{"formula": "melt-quenched amorphous AlPBOx (Al:P:B = 65:24:11)", "xc": "r2SCAN+rVV10", "remark": "a learned potential made the glass", "specific heat capacity in the harmonic approximation at 500 K [J/g·K]": 1.01, "specific heat capacity in the harmonic approximation at 600 K [J/g·K]": 1.07}
{"formula": "amorphous Ga50Hf50 oxide", "xc": "r2SCAN+rVV10", "remark": "a learned potential made the glass", "specific heat capacity in the harmonic approximation at 500 K [J/g·K]": 0.401, "specific heat capacity in the harmonic approximation at 600 K [J/g·K]": 0.415}